Calculated properties

orthorhombic GaPd₈Ge₂ [No. 71]
functional: HSE
remark: doubtful: it includes the strain energy of another functional's geometry
formation energy from the elements: -0.64 eV/atom

tetragonal SnZn₂AuSr [No. 107]
functional: PET-OMat-S (machine-learned potential)
formation energy from the elements: -0.44 eV/atom

RhNi3Si2 [Pmc21]
functional: r²SCAN+rVV10
formation energy from the elements: -0.64 eV/atom

orthorhombic ZnCaO₂ [No. 59]
functional: GGA-PBEsol
formation energy from the elements: -2.19 eV/atom

tetragonal W₂MgCaO₈ [No. 82]
functional: HSE
formation energy from the elements: -2.48 eV/atom

rhombohedral PtSn₃S₈ [No. 166]
functional: LAK
remark: doubtful: it includes the strain energy of another functional's geometry
formation energy from the elements: -0.51 eV/atom

trigonal GeSeO [No. 144]
functional: r²SCAN
formation energy from the elements: -0.91 eV/atom

CoAgAl2 [Cmme]
functional: GGA-PBEsol
formation energy from the elements: -0.27 eV/atom

rhombohedral Au₃Rb₂CsSb₂ [No. 166]
functional: r²SCAN
formation energy from the elements: -0.58 eV/atom

Ti2TaMn [P4/mmm]
functional: rev-vdW-DF2
remark: doubtful: it includes the strain energy of another functional's geometry
formation energy from the elements: -0.13 eV/atom

tetragonal NiCoFe₁₄ [No. 139]
functional: vdW-DF2
formation energy from the elements: 0.00 eV/atom

cubic Y₂O₃
functional: MACE-MPA-0 (machine-learned potential)
formation energy from the elements: -3.71 eV/atom
lab value: formation enthalpy -455.4 kcal/mol (cubic, 298 K)

tetragonal YBa₂O₃F [No. 129]
functional: SevenNet-0 (machine-learned potential)
formation energy from the elements: -3.20 eV/atom

PtNi2B [Cmcm]
functional: HSE
formation energy from the elements: -0.24 eV/atom

Ba2ZnAsSb [P21/m]
functional: HSE
formation energy from the elements: -1.05 eV/atom

Pb4Cd2TeSSe4 [C2]
functional: WC
formation energy from the elements: -0.52 eV/atom

FeCo5 [P-62m]
functional: r²SCAN
remark: doubtful: it includes the strain energy of another functional's geometry
formation energy from the elements: 0.04 eV/atom

cubic SnAgSb [No. 216]
functional: GGA-PBEsol
formation energy from the elements: 0.03 eV/atom

tetragonal Y₂SiS [No. 141]
functional: r²SCAN+SOC
formation energy from the elements: -1.65 eV/atom

monoclinic OsRuPO₅ [No. 15]
functional: HSE
remark: doubtful: it includes the strain energy of another functional's geometry
formation energy from the elements: -1.29 eV/atom

trigonal TlCdCsCl₆ [No. 149]
functional: r²SCAN
formation energy from the elements: -1.40 eV/atom

tetragonal Al₈Ga₄PtPdY₂ [No. 139]
functional: MACE-MPA-0 (machine-learned potential)
formation energy from the elements: -0.58 eV/atom

monoclinic BaHBr₂ [No. 10]
functional: WC
remark: doubtful: it includes the strain energy of another functional's geometry
formation energy from the elements: -1.77 eV/atom

orthorhombic Ti₂Zr₂HfN₅ [No. 71]
functional: GGA-PBEsol
formation energy from the elements: -1.87 eV/atom